Calculated properties

formula & space group & system & functional & remark & formation energy [eV] \\
\hline
NbVAl6 & P4/mmm, no. 123 & v_Al^0 (next to 8 Al, 2 Nb and 2 V), relative to the pure elements, supercell of 32 atoms & HSE06 & doubtful: it includes the strain energy of another functional's geometry & 3.19 \\